First-principles data

formula, space group, case, theory, remark, result
ordered Ga₀.₄Al₀.₆(10-11) slab, R-3m, 5.0 Å film, r2SCAN, -, mean NN distance 2.522 Å; slab thickness d between the centres of the outermost atoms 3.729 Å; closest atom–atom distance 2.488 Å
SrPt₂Si, P6₂22, -, PBEsol, -, enthalpy of formation -0.97 eV/atom
Hf₂Ga₂Al, Fdd2, -, HSE03, -, electronic DOS in a window of about ±0.2 eV centered on the Fermi energy 0.432 states/eV per atom
C15 LaCo₂, Fd-3m, -, r2SCAN+rVV10, -, electronic DOS in a window of about ±0.4 eV centered on the Fermi energy 0.913 states/eV per atom; near-EF spin polarization -47.50 %; highest spin moment of any atom 1.153 μB
gallium selenide (GaSe), -, "S incorporated on the Se sublattice (site 1 of 3) in a sheet, 1 in 18", r2SCAN, -, substitution energy E_sub -0.14 eV
calcium titanate (CaTiO₃), R-3, "(10-11) surface plane, 4.4 Å film", PBEsol, -, specific surface energy 0.94 J/m2
Pd₂ZnIn, Fm-3m, -, HSE06, -, electronic DOS in a window of about ±0.2 eV centered on the Fermi energy 0.294 states/eV per atom; Fermi-surface average of vF 12.15 10⁵ m/s
ZrNi5As, P4/mmm, "neutral As vacancy, 28-atom cell, from the pure elements", PBEsol, -, energy of formation 2.29 eV
osmium disilicide (OsSi₂), Cmce, "Rh incorporated on the Os sublattice (site 2 of 2), 1 in 8", r2SCAN, -, a-axis length 10.22 Å; lattice parameter b 8.118 Å; c-axis length 8.222 Å; average distance from the dopant site to its 8 nearest neighbors 2.487 Å; ΔV/V (per-atom volumes) 0.635 %
Y₃TaO₇, P-1, "P incorporated on the O sublattice (site 1 of 7), 1 in 28", MACE-MPA-0 (machine-learned potential), -, substitution energy E_sub 6.39 eV
Sr₃LaPd₄, P4/mmm, "neutral vacant Sr site (8-fold site), 32-atom cell", r2SCAN, -, electronic DOS in a window of about ±0.4 eV centered on the Fermi energy 0.372 states/eV per atom
ZnLaSn, I4/mmm, -, r2SCAN, doubtful, electronic DOS in a window of about ±0.4 eV centered on the Fermi energy 0.513 states/eV per atom
LaRu₂Sb₂, -, "(101) thin film, about 8 Å thick (on the ordered crystal's own axes)", HSE06, -, calculated VBM–CBM gap 0.00 eV
RuIrCu(0 0 1) slab, P4/nmm, 10.8 Å film, r2SCAN, -, electronic DOS in a window of about ±0.2 eV centered on the Fermi energy 0.999 states/eV per atom
Cs₃Rb₂AuBi₂, R-3m, -, HSE06, -, calculated VBM–CBM gap 0.97 eV
RbLiZnTeS, C2221, -, optB86b-vdW, -, CBM effective mass 0.21 m0